Simulation summary

| Compound | Space group | Case | Functional | Remark | Result | experiment |
|---|---|---|---|---|---|---|
| ordered Sn₀.₅Ge₀.₅Se₂ | C2/m | P-3m1 order | PBE+D3(BJ) | - | cell length a 13.43 Å; unit-cell parameter b 3.736 Å; lattice constant c 6.470 Å; theoretical density 5.923 g/cm3; mean distance to the closest neighbouring atom 2.659 Å | - |
| ordered Si₀.₅Ge₀.₅ | Imm2 | -0.5% biaxial strain in the (010) plane | DFT-PBEsol | - | average volume per atom 21.1 A^3/atom | - |
| TaNbCN | Cm | -1.2% uniaxial strain along [100] | DFT-r2SCAN | - | density of states within about 0.2 eV of the Fermi energy 0.506 states/eV per atom; Fermi-surface average of v_F 3.478 10⁵ m/s | - |
| BaSrTa₂O₆ (barium strontium tantalum oxide) | P4/mmm | +1.6% uniaxial strain along [100] | RPBE | doubtful: it includes the strain energy of another functional's geometry | energy relative to the unstrained structure -4.051 meV atom⁻¹ | - |
| WMoP₂As₂ | Cm | +1% uniaxial strain along [001] | AM05 | - | density of states within about 0.2 eV of the Fermi energy 0.186 states/eV per atom | - |
| matlockite (PbFCl) | P4/nmm | -4.5% uniaxial strain along [001] | DFT-PBEsol | - | lowest ω_opt(Γ) (< 0 if imaginary) 47.74 cm^-1; ⟨ε_∞⟩ 4.827; static refractive index n(0) averaged over directions 2.197; Δn (n_e − n_o) -0.089 | unstrained PbFCl (matlockite, P4/nmm): refractive index = 2.1 (at 589 nm) |
| ordered TiSi₀.₅Ge₀.₅ | Pmmm | +2.25% shear strain between [001] and [010] | DFT-PBEsol | - | mean distance to the closest neighbouring atom 2.615 Å; minimum first-shell coordination distance d_min of Ti 2.615 Å; longest Ti bond length in the first coordination shell 2.908 Å | - |
| ordered Al₁.₅Ga₀.₅O₃ | R3 | - | DFT-PBEsol | - | electron effective mass 0.38 mₑ | - |